Computed values

PBEsol on HSE06 geometries predicts that N_O in Si2N2O in No. 36 (net charge +1, S = 1 spin state, roughly Cs-symmetric) (remark: HSE06, which gave the structure, may spread the hole too far) has a net spin on all the N atoms of 1.92 electrons, a net spin on all the O atoms of 0.07 electrons and a net spin on all the Si atoms of 0.01 electrons.
scalar-relativistic r2SCAN gives the isolated neutral Ne–Sr diatomic system (lowest-energy electronic solution found, classical scattering integral over the repulsive part of the pair potential, energy as E_CM) (remark: not checked against measurements) a momentum-transfer cross section (at 100 eV) of 3.15 Å², a momentum-transfer cross section (at 300 eV) of 1.79 Å², a momentum-transfer cross section (at 1000 eV) of 0.884 Å² and a momentum-transfer cross section (at 3000 eV) of 0.397 Å².
rev-vdW-DF2 on r2SCAN+rVV10 geometries gives the reaction Hf-N + HF → Hf-F + H-N of one molecule with one Hf-N bond in amorphous Hf2Si2O5N2 (lowest found in a search over such bonds) (remark: the same calculation in r2SCAN+rVV10 missed its lab check on reaction energies; a learned potential made the glass; the search is unsure in glasses with a metal; the attacked bond doesn't fully break) a reaction energy (from the free gas and the empty glass, negative if favourable) of -1.96 eV.
RPBE//rev-vdW-DF2 gives dissociation of adsorbed SiHF2 into adsorbed SiF2 and an adsorbed H atom on Ni-terminated δ-Ni2Si(100) (axes b < a < c) (remark: the top lies below the separated reactants or products) an activation barrier from the adsorbed reactant of 0.30 eV.